DFT results

anatase TiO2 with 2 Al for Ti and 2 interstitial Li in 8 formula units, lowest arrangement found, stress-free, space group P-4m2, the ideal anatase cell's axes a ≤ b; PBEsol on r2SCAN+rVV10 geometries (remark: not checked against measurements); average Born effective charge of Ti along the a axis 6.64 e; mean Born effective charge Z*bb of Ti 6.64 e; mean Z*cc(Ti) 4.95 e; average Born effective charge of Al along the a axis 2.80 e; mean Born effective charge Z*bb of Al 2.80 e; mean Z*cc(Al) 3.76 e